First-principles data

DFT (PBEsol) run on SrPbF6 (R-3m, No. 166), on the lattice of SrGeF6 (remark: without LO-TO splitting) finished: highest Γ-point phonon frequency = 643 cm-1
r2SCAN+D3(BJ) run on Bi4SOSe2Cl4 (Cm, No. 8) (remark: without LO-TO splitting) finished: highest Γ-point phonon frequency = 466 cm-1
PET-OMAD-S (machine-learned potential) run on ScBiS3 (R3c, No. 161), -0.8% uniaxial strain along [1-100] (remark: without LO-TO splitting) finished: highest Γ-point phonon frequency = 331 cm-1
r2SCAN meta-GGA run on Cd2Zn2Se3Te (R3m, No. 160) (remark: without LO-TO splitting) finished: highest Γ-point phonon frequency = 224 cm-1